Relaxed structures from a DFT study of B substituting for Si at the coincidence interface of tetragonal MoSi2(110) with Ti(0001)

They can include metastable forms and reference structures, such as a clean host or a free molecule. Learned potentials proposed many of the starting structures, and made any amorphous part.

A periodic cell (BMo24Si47Ti36), relaxed in r2SCAN with the first 21 atoms held:
108
Lattice="9.0347 0 0 4.4959 7.8367 0 -0.3944 -0.2284 22.7739" pbc="T T T"
Ti 10.515 4.364 19.083
Ti 2.944 1.772 19.324
Ti 8.995 6.924 19.324
Ti 9.066 1.795 19.374
Ti 4.445 4.382 19.382
Ti 7.566 4.385 19.374
Ti 12.007 6.927 19.382
Ti 5.987 1.741 19.536
Ti 5.987 6.974 19.546
Si 1.507 1.673 21.552
Si 3.768 3.001 21.553
Si 8.192 3.019 21.574
Mo 10.505 4.358 21.635
Si 3.793 5.704 21.577
Si 8.194 5.726 21.552
Si 10.471 7.027 21.553
Mo 8.253 0.445 21.748
Mo 5.99 4.352 21.748
Mo 3.745 0.443 21.766
Si 5.981 1.738 21.974
Si 6.003 6.984 21.979
Si 9.786 3.942 1.084
Si 12.013 5.231 1.083
Si 3.041 0.035 1.242
Si 7.528 0.012 1.156
Si 5.238 1.309 1.243
Si 9.779 1.329 1.159
Mo 3.001 2.632 1.167
Mo 7.541 2.642 1.222
Si 5.252 3.938 1.159
Si 7.514 5.236 1.158
Mo 5.227 6.535 1.218
Mo 9.769 6.545 1.164
Si 1.885 1.99 3.43
Si 4.112 3.278 3.434
Mo 10.898 4.586 3.436
Si 4.118 5.891 3.433
Si 8.655 5.894 3.424
Si 6.363 7.193 3.448
Si 10.886 7.188 3.414
Mo 4.14 0.67 3.467
Mo 8.653 0.668 3.456
Si 6.407 1.986 3.474
Si 8.638 3.278 3.451
Mo 6.38 4.589 3.455
Si 3.027 0.029 5.697
Si 7.528 0.033 5.708
Si 0.725 1.333 5.721
Mo 3.005 2.625 5.716
Mo 7.513 2.628 5.733
Si 5.274 3.939 5.733
Si 9.782 3.925 5.681
Si 2.978 5.226 5.678
Si 7.49 5.225 5.708
Mo 9.764 6.545 5.701
Mo 5.252 6.551 5.7
Si 5.253 1.311 5.76
Mo 10.891 4.569 7.92
Si 8.735 5.804 7.863
Si 4.146 5.897 7.891
Si 6.263 7.33 7.862
Mo 4.125 0.651 7.998
Mo 8.635 0.675 7.993
Si 1.888 1.994 8.031
Si 4.15 3.253 8.005
Mo 6.413 4.605 8.013
Si 10.898 7.21 7.993
Si 6.384 1.998 8.071
Si 8.638 3.254 8.066
B 7.536 6.721 9.269
Si 3.015 5.24 9.933
Mo 5.294 6.508 10.112
Mo 9.756 6.523 10.149
Mo 3 2.704 10.191
Si 0.849 1.233 10.303
Si 5.149 1.281 10.324
Mo 7.526 2.593 10.286
Si 7.573 -0.092 10.371
Si 5.211 3.982 10.407
Si 9.829 3.972 10.36
Si 7.473 5.163 10.543
Ti 2.992 -0.026 11.502
Ti 3.011 5.257 12.365
Ti 6.009 0.077 12.482
Ti 1.448 2.578 12.507
Ti 4.554 2.584 12.546
Ti 0.018 0.095 12.578
Ti 8.969 5.19 12.616
Ti 6.05 5.222 12.653
Ti 7.522 2.647 12.836
Ti 2.993 1.672 14.724
Ti 10.583 4.359 14.727
Ti 8.955 7.048 14.72
Ti 11.99 6.961 14.749
Ti 4.464 4.359 14.784
Ti 6.029 7.006 14.791
Ti 5.975 1.716 14.878
Ti 9.032 1.745 14.879
Ti 7.472 4.374 14.921
Ti 2.97 -0.008 17.044
Ti 1.522 2.605 17.032
Ti 3.033 5.268 17.035
Ti 9.021 5.274 17.024
Ti 0.038 -0.027 17.147
Ti 6.024 0.024 17.134
Ti 4.517 2.621 17.132
Ti 7.476 2.596 17.189
Ti 5.984 5.305 17.163

A periodic cell (BMo24Si47Ti36), relaxed in r2SCAN with the first 21 atoms held:
108
Lattice="9.0347 0 0 4.4959 7.8367 0 -0.3944 -0.2284 22.7739" pbc="T T T"
Ti 10.515 4.364 19.083
Ti 2.944 1.772 19.324
Ti 8.995 6.924 19.324
Ti 9.066 1.795 19.374
Ti 4.445 4.382 19.382
Ti 7.566 4.385 19.374
Ti 12.007 6.927 19.382
Ti 5.987 1.741 19.536
Ti 5.987 6.974 19.546
Si 1.507 1.673 21.552
Si 3.768 3.001 21.553
Si 8.192 3.019 21.574
Mo 10.505 4.358 21.635
Si 3.793 5.704 21.577
Si 8.194 5.726 21.552
Si 10.471 7.027 21.553
Mo 8.253 0.445 21.748
Mo 5.99 4.352 21.748
Mo 3.745 0.443 21.766
Si 5.981 1.738 21.974
Si 6.003 6.984 21.979
Si 9.787 3.942 1.089
Si 12.013 5.231 1.089
Si 3.038 0.033 1.245
Si 7.527 0.01 1.162
Si 5.239 1.308 1.244
Si 9.779 1.328 1.163
Mo 3.001 2.631 1.16
Mo 7.543 2.642 1.218
Si 5.251 3.938 1.162
Si 7.516 5.236 1.163
Mo 5.226 6.533 1.217
Mo 9.769 6.545 1.16
Si 1.882 1.99 3.431
Si 4.112 3.281 3.433
Mo 10.899 4.586 3.433
Si 4.116 5.891 3.447
Si 8.655 5.893 3.431
Si 10.885 7.185 3.433
Mo 4.138 0.67 3.461
Mo 8.652 0.669 3.452
Si 6.413 1.988 3.468
Si 8.644 3.28 3.459
Mo 6.383 4.587 3.452
Si 6.358 7.189 3.462
Si 3.019 0.022 5.7
Si 7.537 0.025 5.727
Si 0.728 1.318 5.725
Si 5.269 1.325 5.708
Mo 2.999 2.629 5.702
Mo 7.524 2.631 5.728
Si 5.27 3.94 5.726
Si 9.781 3.938 5.702
Si 2.978 5.231 5.708
Si 7.499 5.226 5.725
Mo 5.241 6.542 5.701
Mo 9.766 6.544 5.702
Mo 4.159 0.682 7.926
Si 6.335 7.176 7.903
Mo 8.648 0.665 8
Si 1.868 1.983 7.986
Si 4.139 3.274 7.984
Mo 6.378 4.584 8
Mo 10.9 4.587 7.973
Si 4.099 5.88 8.01
Si 8.644 5.884 7.986
Si 10.893 7.212 7.984
Si 6.408 1.985 8.065
Si 8.639 3.276 8.081
B 2.949 5.215 9.824
Si 2.985 0.002 9.927
Mo 3.004 2.653 10.154
Mo 5.254 6.549 10.153
Mo 9.789 6.537 10.154
Si 0.787 1.276 10.35
Si 5.206 1.288 10.324
Mo 7.512 2.624 10.284
Si 5.144 4.033 10.35
Si 7.492 5.298 10.35
Si 12.052 7.705 10.35
Si 9.929 4.024 10.357
Ti 3.06 5.279 12.03
Ti 3.026 0.026 12.349
Ti 6.026 0.052 12.512
Ti 1.45 2.609 12.525
Ti 4.541 2.615 12.511
Ti 8.978 5.211 12.525
Ti 0 0.068 12.573
Ti 6.052 5.218 12.573
Ti 7.52 2.629 12.815
Ti 4.45 4.383 14.727
Ti 10.59 4.407 14.674
Ti 12.011 6.929 14.728
Ti 3.008 1.685 14.762
Ti 6.046 7.009 14.805
Ti 8.952 7.021 14.762
Ti 5.978 1.736 14.866
Ti 9.017 1.74 14.871
Ti 7.494 4.37 14.871
Ti 1.506 2.623 17.023
Ti 3.026 5.259 17.006
Ti 9.018 5.253 17.023
Ti 0.038 -0.027 17.143
Ti 2.955 -0.015 17.106
Ti 6.031 0.034 17.127
Ti 4.528 2.63 17.128
Ti 5.988 5.297 17.143
Ti 7.473 2.601 17.188

A periodic cell (BMo24Si47Ti36), relaxed in r2SCAN with the first 21 atoms held:
108
Lattice="9.0347 0 0 4.4959 7.8367 0 -0.3944 -0.2284 22.7739" pbc="T T T"
Ti 10.515 4.364 19.083
Ti 2.944 1.772 19.324
Ti 8.995 6.924 19.324
Ti 9.066 1.795 19.374
Ti 4.445 4.382 19.382
Ti 7.566 4.385 19.374
Ti 12.007 6.927 19.382
Ti 5.987 1.741 19.536
Ti 5.987 6.974 19.546
Si 1.507 1.673 21.552
Si 3.768 3.001 21.553
Si 8.192 3.019 21.574
Mo 10.505 4.358 21.635
Si 3.793 5.704 21.577
Si 8.194 5.726 21.552
Si 10.471 7.027 21.553
Mo 8.253 0.445 21.748
Mo 5.99 4.352 21.748
Mo 3.745 0.443 21.766
Si 5.981 1.738 21.974
Si 6.003 6.984 21.979
Si 9.788 3.943 1.085
Si 12.015 5.233 1.085
Si 3.041 0.035 1.24
Si 7.529 0.011 1.159
Si 5.242 1.31 1.241
Si 9.782 1.33 1.16
Mo 3.004 2.632 1.157
Mo 7.545 2.643 1.215
Si 5.254 3.939 1.159
Si 7.518 5.238 1.16
Mo 5.228 6.534 1.213
Mo 9.771 6.546 1.157
Mo 8.658 0.672 3.447
Si 1.887 1.992 3.427
Si 4.117 3.282 3.428
Mo 6.389 4.589 3.447
Mo 10.903 4.588 3.422
Si 4.121 5.893 3.437
Si 8.661 5.896 3.427
Si 6.367 7.194 3.448
Si 10.889 7.189 3.428
Mo 4.143 0.673 3.454
Si 6.416 1.989 3.463
Si 8.647 3.282 3.453
Si 3.034 0.03 5.701
Si 7.537 0.031 5.722
Si 0.736 1.326 5.714
Si 5.274 1.327 5.707
Mo 3.005 2.635 5.693
Mo 7.525 2.631 5.724
Si 5.276 3.935 5.722
Si 9.785 3.94 5.693
Si 2.98 5.231 5.682
Si 7.51 5.228 5.714
Mo 5.248 6.545 5.68
Mo 9.776 6.545 5.692
Mo 4.15 0.676 7.899
Mo 10.891 4.58 7.931
Si 4.141 5.903 7.901
Si 6.344 7.18 7.872
Mo 8.668 0.666 7.986
Si 1.886 1.983 7.985
Si 4.156 3.256 8.003
Si 8.651 3.282 8.044
Mo 6.389 4.599 7.986
Si 8.653 5.899 7.984
Si 10.887 7.234 8.003
Si 6.411 1.985 8.093
Si 2.964 -0.012 9.886
Si 3.018 5.252 9.954
Mo 3.037 2.592 10.185
Mo 5.244 6.541 10.153
Mo 9.754 6.593 10.186
Si 7.53 0.016 10.338
Si 0.796 1.268 10.345
Mo 7.622 2.685 10.262
Si 5.261 3.935 10.338
Si 9.85 3.977 10.334
Si 7.49 5.307 10.345
B 4.552 0.909 10.793
Ti 2.929 -0.028 12.366
Ti 5.946 0.084 12.443
Ti 4.527 2.53 12.444
Ti 2.964 5.224 12.385
Ti 1.402 2.605 12.542
Ti 8.951 5.171 12.542
Ti -0.027 0.059 12.579
Ti 6.03 5.201 12.578
Ti 7.462 2.598 12.81
Ti 10.529 4.372 14.748
Ti 2.989 1.676 14.758
Ti 4.45 4.338 14.752
Ti 6.003 6.985 14.807
Ti 8.934 7.011 14.757
Ti 11.971 6.953 14.753
Ti 5.957 1.724 14.87
Ti 9 1.72 14.872
Ti 7.467 4.368 14.872
Ti 1.495 2.596 17.037
Ti 3.025 5.259 17.031
Ti 8.989 5.258 17.036
Ti 2.947 -0.02 17.104
Ti 6.012 0.021 17.123
Ti 4.508 2.621 17.123
Ti 0.022 -0.03 17.151
Ti 7.467 2.599 17.188
Ti 5.977 5.286 17.151

A periodic cell (BMo24Si47Ti36), relaxed in r2SCAN with the first 21 atoms held:
108
Lattice="9.0347 0 0 4.4959 7.8367 0 -0.3944 -0.2284 22.7739" pbc="T T T"
Ti 10.515 4.364 19.083
Ti 2.944 1.772 19.324
Ti 8.995 6.924 19.324
Ti 9.066 1.795 19.374
Ti 4.445 4.382 19.382
Ti 7.566 4.385 19.374
Ti 12.007 6.927 19.382
Ti 5.987 1.741 19.536
Ti 5.987 6.974 19.546
Si 1.507 1.673 21.552
Si 3.768 3.001 21.553
Si 8.192 3.019 21.574
Mo 10.505 4.358 21.635
Si 3.793 5.704 21.577
Si 8.194 5.726 21.552
Si 10.471 7.027 21.553
Mo 8.253 0.445 21.748
Mo 5.99 4.352 21.748
Mo 3.745 0.443 21.766
Si 5.981 1.738 21.974
Si 6.003 6.984 21.979
Si 9.78 3.946 1.085
Si 12.008 5.236 1.088
Si 3.033 0.038 1.241
Si 7.521 0.014 1.158
Si 5.234 1.313 1.241
Si 9.775 1.333 1.161
Mo 2.996 2.635 1.154
Mo 7.538 2.647 1.214
Si 5.246 3.942 1.159
Si 7.511 5.24 1.161
Mo 5.22 6.537 1.211
Mo 9.763 6.549 1.154
Mo 8.643 0.676 3.44
Si 1.872 1.998 3.427
Si 4.102 3.288 3.429
Mo 6.372 4.595 3.441
Mo 10.888 4.593 3.422
Si 4.106 5.899 3.438
Si 8.644 5.9 3.428
Si 6.352 7.199 3.449
Si 10.874 7.194 3.427
Mo 4.128 0.679 3.452
Si 6.401 1.995 3.463
Si 8.634 3.288 3.454
Si 3.005 0.033 5.695
Si 7.518 0.039 5.722
Si 0.715 1.338 5.703
Si 5.252 1.336 5.7
Mo 2.982 2.638 5.698
Mo 7.5 2.65 5.709
Si 5.255 3.948 5.722
Si 9.758 3.945 5.706
Si 2.956 5.238 5.682
Si 7.485 5.236 5.719
Mo 5.234 6.549 5.679
Mo 9.748 6.554 5.687
Mo 4.148 0.695 7.92
Mo 8.602 0.667 7.906
Mo 10.859 4.584 7.939
Si 4.122 5.924 7.906
Si 6.309 7.219 7.897
Si 1.831 1.975 8.007
Si 6.39 2.001 8.048
Si 4.106 3.289 7.997
Mo 6.357 4.609 7.995
Si 8.625 5.895 7.976
Si 10.88 7.222 7.975
Si 8.624 3.252 8.101
Si 2.97 0.014 9.892
Si 2.981 5.29 9.956
Mo 2.964 2.618 10.192
Mo 5.268 6.634 10.17
Mo 9.773 6.558 10.166
Si 7.601 0.077 10.312
Si 5.197 1.296 10.312
Mo 7.416 2.704 10.305
Si 9.799 3.93 10.325
Si 5.197 4.024 10.348
Si 7.484 5.341 10.348
B 1.464 0.934 10.889
Ti 3.119 -0.047 12.386
Ti 3.07 5.225 12.395
Ti 0.087 0.082 12.5
Ti 6.064 0.063 12.508
Ti 1.47 2.55 12.469
Ti 4.613 2.62 12.522
Ti 8.99 5.18 12.524
Ti 6.078 5.181 12.59
Ti 7.602 2.578 12.845
Ti 10.574 4.36 14.712
Ti 12.062 6.966 14.742
Ti 3.051 1.688 14.759
Ti 4.512 4.341 14.797
Ti 6.061 6.991 14.808
Ti 9.017 6.987 14.766
Ti 5.989 1.713 14.87
Ti 9.069 1.706 14.887
Ti 7.521 4.38 14.869
Ti 1.538 2.603 17.025
Ti 9.023 5.24 17.037
Ti 3.033 5.261 17.03
Ti 0.056 -0.042 17.148
Ti 2.97 -0.016 17.101
Ti 6.054 0.027 17.136
Ti 4.541 2.603 17.146
Ti 7.485 2.601 17.18
Ti 6.013 5.295 17.157

A periodic cell (BMo24Si47Ti36), relaxed in r2SCAN with the first 21 atoms held:
108
Lattice="9.0347 0 0 4.4959 7.8367 0 -0.3944 -0.2284 22.7739" pbc="T T T"
Ti 10.515 4.364 19.083
Ti 2.944 1.772 19.324
Ti 8.995 6.924 19.324
Ti 9.066 1.795 19.374
Ti 4.445 4.382 19.382
Ti 7.566 4.385 19.374
Ti 12.007 6.927 19.382
Ti 5.987 1.741 19.536
Ti 5.987 6.974 19.546
Si 1.507 1.673 21.552
Si 3.768 3.001 21.553
Si 8.192 3.019 21.574
Mo 10.505 4.358 21.635
Si 3.793 5.704 21.577
Si 8.194 5.726 21.552
Si 10.471 7.027 21.553
Mo 8.253 0.445 21.748
Mo 5.99 4.352 21.748
Mo 3.745 0.443 21.766
Si 5.981 1.738 21.974
Si 6.003 6.984 21.979
Si 9.788 3.943 1.087
Si 12.016 5.234 1.09
Si 3.039 0.034 1.245
Si 7.529 0.011 1.162
Si 5.239 1.308 1.246
Si 9.782 1.329 1.163
Mo 3.003 2.633 1.158
Mo 7.544 2.644 1.217
Si 5.253 3.94 1.162
Si 7.518 5.239 1.163
Mo 5.229 6.535 1.217
Mo 9.771 6.546 1.158
Si 1.886 1.988 3.435
Si 4.116 3.282 3.43
Mo 10.903 4.589 3.426
Si 8.656 5.899 3.435
Si 10.887 7.189 3.43
Mo 4.139 0.671 3.46
Mo 8.657 0.669 3.451
Si 6.414 1.989 3.463
Si 8.647 3.282 3.454
Mo 6.385 4.592 3.45
Si 4.126 5.896 3.453
Si 6.368 7.195 3.467
Si 7.544 0.033 5.723
Si 0.738 1.319 5.728
Si 5.27 1.326 5.691
Mo 3.004 2.632 5.693
Mo 7.525 2.633 5.716
Si 5.279 3.942 5.723
Si 9.776 3.936 5.691
Si 2.979 5.233 5.686
Si 7.504 5.236 5.728
Mo 9.77 6.547 5.693
Mo 5.268 6.558 5.726
Si 3.001 0.012 5.766
Mo 4.213 0.714 7.901
Mo 10.865 4.567 7.915
Si 4.162 5.917 7.892
Mo 8.674 0.659 7.993
Si 1.877 1.934 7.96
Si 4.136 3.288 7.973
Mo 6.385 4.611 7.993
Si 8.604 5.917 7.959
B 6.115 7.049 7.953
Si 10.903 7.203 7.973
Si 6.41 1.987 8.056
Si 8.632 3.274 8.055
Si 2.842 -0.08 9.648
Si 2.993 5.241 9.914
Mo 2.99 2.623 10.143
Mo 5.22 6.529 10.113
Mo 9.757 6.538 10.143
Si 7.538 -0.046 10.347
Si 5.142 1.25 10.32
Mo 7.512 2.625 10.278
Si 5.206 3.976 10.345
Si 9.823 3.961 10.315
Si 0.789 1.248 10.369
Si 7.47 5.316 10.366
Ti 2.961 -0.016 12.157
Ti 2.996 5.234 12.35
Ti 5.992 0.047 12.506
Ti 1.414 2.588 12.521
Ti 4.527 2.583 12.505
Ti 8.943 5.181 12.52
Ti -0.019 0.056 12.582
Ti 6.038 5.196 12.58
Ti 7.499 2.605 12.824
Ti 2.989 1.654 14.709
Ti 10.55 4.382 14.71
Ti 8.918 7.012 14.71
Ti 4.449 4.351 14.757
Ti 11.987 6.941 14.757
Ti 6.039 6.997 14.765
Ti 5.959 1.721 14.87
Ti 9.006 1.724 14.877
Ti 7.478 4.356 14.876
Ti 1.507 2.607 17.024
Ti 3.022 5.254 17.032
Ti 9.003 5.258 17.024
Ti 0.035 -0.034 17.143
Ti 2.956 -0.016 17.079
Ti 6.015 0.022 17.129
Ti 4.513 2.618 17.129
Ti 5.983 5.294 17.143
Ti 7.467 2.594 17.187

A periodic cell (BMo24Si47Ti36), relaxed in r2SCAN with the first 21 atoms held:
108
Lattice="9.0347 0 0 4.4959 7.8367 0 -0.3944 -0.2284 22.7739" pbc="T T T"
Ti 10.515 4.364 19.083
Ti 2.944 1.772 19.324
Ti 8.995 6.924 19.324
Ti 9.066 1.795 19.374
Ti 4.445 4.382 19.382
Ti 7.566 4.385 19.374
Ti 12.007 6.927 19.382
Ti 5.987 1.741 19.536
Ti 5.987 6.974 19.546
Si 1.507 1.673 21.552
Si 3.768 3.001 21.553
Si 8.192 3.019 21.574
Mo 10.505 4.358 21.635
Si 3.793 5.704 21.577
Si 8.194 5.726 21.552
Si 10.471 7.027 21.553
Mo 8.253 0.445 21.748
Mo 5.99 4.352 21.748
Mo 3.745 0.443 21.766
Si 5.981 1.738 21.974
Si 6.003 6.984 21.979
Si 9.784 3.942 1.086
Si 12.012 5.232 1.086
Si 3.038 0.034 1.241
Si 7.525 0.01 1.159
Si 5.238 1.309 1.241
Si 9.778 1.329 1.16
Mo 2.999 2.632 1.158
Mo 7.541 2.643 1.216
Si 5.25 3.939 1.159
Si 7.515 5.237 1.16
Mo 5.224 6.534 1.214
Mo 9.767 6.545 1.158
Mo 8.649 0.669 3.448
Si 1.878 1.99 3.429
Si 4.108 3.28 3.427
Mo 6.38 4.587 3.448
Mo 10.894 4.586 3.427
Si 4.114 5.891 3.439
Si 8.652 5.894 3.429
Si 6.359 7.192 3.446
Si 10.88 7.186 3.427
Mo 4.135 0.671 3.455
Si 6.408 1.988 3.464
Si 8.639 3.28 3.453
Si 3.016 0.024 5.695
Si 7.528 0.03 5.714
Si 0.726 1.325 5.723
Si 5.259 1.323 5.706
Mo 2.998 2.623 5.695
Mo 7.517 2.631 5.727
Si 5.266 3.934 5.714
Si 9.77 3.935 5.696
Si 2.963 5.226 5.689
Si 7.501 5.227 5.723
Mo 5.244 6.547 5.682
Mo 9.757 6.551 5.695
Mo 4.146 0.679 7.932
Mo 10.885 4.582 7.904
Si 4.147 5.912 7.873
Si 6.352 7.189 7.901
Mo 8.645 0.658 7.99
Si 1.847 2.003 8.004
Si 6.389 1.979 8.044
Si 4.116 3.277 7.985
Mo 6.366 4.593 7.989
Si 8.646 5.863 8.004
Si 10.88 7.196 7.986
Si 8.629 3.275 8.095
Si 3.038 5.271 9.898
Si 2.981 0.004 9.951
Mo 2.965 2.683 10.187
Mo 9.791 6.495 10.189
Mo 5.252 6.553 10.158
Si 7.549 -0.035 10.34
Si 0.754 1.325 10.33
Si 5.181 1.278 10.327
Mo 7.418 2.575 10.266
Si 5.219 3.987 10.34
Si 7.514 5.253 10.33
B 10.468 4.34 10.791
Ti 3.056 0.046 12.375
Ti 3.053 5.273 12.391
Ti 6.052 0.101 12.527
Ti 4.596 2.613 12.528
Ti 1.456 2.691 12.453
Ti 9.049 5.174 12.454
Ti 0.016 0.085 12.57
Ti 6.074 5.221 12.571
Ti 7.559 2.649 12.815
Ti 3.024 1.717 14.75
Ti 8.988 7.019 14.749
Ti 4.505 4.375 14.765
Ti 10.571 4.397 14.762
Ti 6.047 7.007 14.811
Ti 12.032 6.982 14.766
Ti 5.989 1.741 14.872
Ti 9.065 1.742 14.857
Ti 7.52 4.407 14.857
Ti 1.521 2.606 17.029
Ti 3.05 5.272 17.039
Ti 9.01 5.275 17.029
Ti 2.974 -0.005 17.095
Ti 6.033 0.035 17.139
Ti 4.532 2.63 17.139
Ti 0.051 -0.015 17.154
Ti 7.495 2.612 17.174
Ti 6.005 5.301 17.154

A periodic cell (BMo24Si47Ti36), relaxed in r2SCAN with the first 21 atoms held:
108
Lattice="9.0347 0 0 4.4959 7.8367 0 -0.3944 -0.2284 22.7739" pbc="T T T"
Ti 10.515 4.364 19.083
Ti 2.944 1.772 19.324
Ti 8.995 6.924 19.324
Ti 9.066 1.795 19.374
Ti 4.445 4.382 19.382
Ti 7.566 4.385 19.374
Ti 12.007 6.927 19.382
Ti 5.987 1.741 19.536
Ti 5.987 6.974 19.546
Si 1.507 1.673 21.552
Si 3.768 3.001 21.553
Si 8.192 3.019 21.574
Mo 10.505 4.358 21.635
Si 3.793 5.704 21.577
Si 8.194 5.726 21.552
Si 10.471 7.027 21.553
Mo 8.253 0.445 21.748
Mo 5.99 4.352 21.748
Mo 3.745 0.443 21.766
Si 5.981 1.738 21.974
Si 6.003 6.984 21.979
Si 9.782 3.947 1.089
Si 12.011 5.238 1.09
Si 3.034 0.039 1.247
Si 7.524 0.016 1.165
Si 5.235 1.314 1.247
Si 9.776 1.334 1.163
Mo 2.997 2.637 1.158
Mo 7.538 2.647 1.217
Si 5.248 3.944 1.163
Si 7.513 5.242 1.164
Mo 5.223 6.539 1.216
Mo 9.765 6.551 1.157
Mo 8.646 0.679 3.45
Si 1.874 1.997 3.436
Si 4.105 3.288 3.431
Mo 6.376 4.598 3.448
Mo 10.892 4.597 3.426
Si 8.646 5.905 3.436
Si 10.876 7.198 3.432
Mo 4.13 0.68 3.464
Si 6.399 1.994 3.475
Si 8.634 3.289 3.457
Si 4.117 5.906 3.455
Si 6.357 7.203 3.461
Si 3.003 0.034 5.728
Si 7.525 0.043 5.713
Si 0.725 1.33 5.738
Mo 2.989 2.643 5.697
Mo 7.507 2.644 5.716
Si 9.763 3.95 5.691
Si 5.26 3.952 5.709
Si 2.967 5.247 5.682
Si 7.49 5.251 5.732
Mo 5.243 6.563 5.704
Mo 9.755 6.561 5.698
Si 5.244 1.332 5.758
Mo 10.863 4.593 7.91
Si 4.136 5.933 7.895
Mo 4.143 0.7 7.96
Mo 8.636 0.697 7.995
Si 1.88 1.979 7.999
Si 4.118 3.295 7.976
Si 8.623 3.293 8.033
Mo 6.374 4.602 7.99
Si 8.622 5.94 7.993
Si 10.88 7.227 7.983
Si 6.386 1.998 8.065
Si 6.391 7.239 8.088
Si 2.979 5.268 9.939
Si 0.845 1.25 10.237
Mo 2.98 2.731 10.164
Si 7.459 5.409 10.215
Mo 5.174 6.54 10.166
Mo 9.806 6.539 10.166
Si 5.128 1.282 10.274
Mo 7.505 2.662 10.295
Si 5.218 4 10.297
Si 9.788 3.982 10.258
Si 7.533 -0.004 10.371
Ti 2.988 -0.002 11.45
Ti 1.443 2.661 12.425
Ti 8.939 5.237 12.417
Ti 3.011 5.324 12.404
Ti 5.945 0.131 12.496
Ti 0.047 0.151 12.549
Ti 4.543 2.653 12.453
Ti 6.045 5.245 12.503
Ti 7.517 2.64 12.853
B 7.517 6.696 13.44
Ti 2.992 1.409 14.458
Ti 10.535 4.344 14.69
Ti 12.005 7.064 14.729
Ti 4.461 4.298 14.764
Ti 7.481 4.573 14.785
Ti 5.935 1.74 14.866
Ti 9.06 1.743 14.878
Ti 5.84 6.959 14.875
Ti 9.15 6.999 14.905
Ti 1.584 2.562 16.994
Ti 9.006 5.188 17.043
Ti 3.007 5.312 17.009
Ti 2.932 -0.022 17.063
Ti 4.465 2.54 17.109
Ti 7.461 2.662 17.141
Ti 0.012 -0.033 17.183
Ti 6.107 0.065 17.175
Ti 5.994 5.262 17.155

A periodic cell (BMo24Si47Ti36), relaxed in r2SCAN with the first 21 atoms held:
108
Lattice="9.0347 0 0 4.4959 7.8367 0 -0.3944 -0.2284 22.7739" pbc="T T T"
Ti 10.515 4.364 19.083
Ti 2.944 1.772 19.324
Ti 8.995 6.924 19.324
Ti 9.066 1.795 19.374
Ti 4.445 4.382 19.382
Ti 7.566 4.385 19.374
Ti 12.007 6.927 19.382
Ti 5.987 1.741 19.536
Ti 5.987 6.974 19.546
Si 1.507 1.673 21.552
Si 3.768 3.001 21.553
Si 8.192 3.019 21.574
Mo 10.505 4.358 21.635
Si 3.793 5.704 21.577
Si 8.194 5.726 21.552
Si 10.471 7.027 21.553
Mo 8.253 0.445 21.748
Mo 5.99 4.352 21.748
Mo 3.745 0.443 21.766
Si 5.981 1.738 21.974
Si 6.003 6.984 21.979
Si 9.787 3.942 1.088
Si 12.014 5.232 1.089
Si 3.04 0.034 1.244
Si 7.528 0.011 1.162
Si 5.24 1.308 1.245
Si 9.78 1.329 1.163
Mo 3.002 2.632 1.16
Mo 7.543 2.643 1.218
Si 5.253 3.939 1.162
Si 7.517 5.237 1.163
Mo 5.227 6.534 1.217
Mo 9.77 6.546 1.16
Si 1.884 1.99 3.433
Si 4.114 3.281 3.431
Mo 10.9 4.587 3.431
Si 8.656 5.895 3.433
Si 10.886 7.187 3.431
Mo 4.139 0.671 3.462
Mo 8.655 0.67 3.452
Si 6.411 1.987 3.47
Si 8.643 3.28 3.458
Mo 6.386 4.588 3.452
Si 4.124 5.895 3.452
Si 6.365 7.193 3.456
Si 3.019 0.022 5.72
Si 7.539 0.029 5.725
Si 0.732 1.318 5.726
Si 5.263 1.322 5.717
Mo 3.005 2.626 5.702
Mo 7.519 2.628 5.728
Si 5.275 3.939 5.725
Si 9.775 3.935 5.695
Si 2.977 5.231 5.686
Si 7.501 5.23 5.726
Mo 5.252 6.548 5.7
Mo 9.767 6.551 5.702
Mo 10.877 4.573 7.924
Si 4.156 5.913 7.903
Mo 4.134 0.668 7.973
Mo 8.657 0.671 7.998
Si 1.865 1.984 7.982
Si 4.136 3.273 7.987
Mo 6.388 4.59 7.999
Si 8.642 5.88 7.982
Si 6.393 7.209 8.004
Si 10.89 7.209 7.987
Si 6.404 1.982 8.082
Si 8.631 3.272 8.069
B 3.033 0.029 9.812
Si 3.01 5.25 9.931
Mo 2.999 2.622 10.153
Mo 5.24 6.541 10.15
Mo 9.76 6.547 10.153
Si 0.886 1.21 10.341
Si 5.102 1.228 10.345
Mo 7.528 2.633 10.294
Si 9.826 3.964 10.324
Si 7.484 5.417 10.341
Si 7.551 -0.027 10.351
Si 5.232 3.977 10.351
Ti 2.944 -0.022 12.006
Ti 3.006 5.247 12.359
Ti 6.012 0.079 12.517
Ti 1.417 2.59 12.513
Ti 4.558 2.589 12.516
Ti 8.945 5.19 12.513
Ti -0.003 0.081 12.573
Ti 6.063 5.208 12.574
Ti 7.517 2.627 12.833
Ti 2.999 1.669 14.706
Ti 10.55 4.384 14.708
Ti 8.933 7.021 14.706
Ti 4.463 4.36 14.758
Ti 6.039 7.005 14.764
Ti 11.998 6.953 14.758
Ti 5.969 1.731 14.881
Ti 9.019 1.729 14.882
Ti 7.487 4.377 14.882
Ti 1.516 2.61 17.024
Ti 3.027 5.259 17.032
Ti 9.012 5.268 17.024
Ti 0.038 -0.03 17.144
Ti 2.966 -0.009 17.061
Ti 6.02 0.026 17.132
Ti 4.516 2.624 17.133
Ti 5.985 5.299 17.144
Ti 7.474 2.602 17.186
